Q: What does r2SCAN+rVV10 give for antipolar orthorhombic (Pbca) HfO2 (clamped to the polar phase's (011) plane at -1% biaxial strain, in its own lowest orientation)?
A: The effective coordination number of Hf is 6.9, the mean bond length of Hf is 2.128 Å, the effective coordination number of O is 3.5 and the mean bond length of O is 2.126 Å.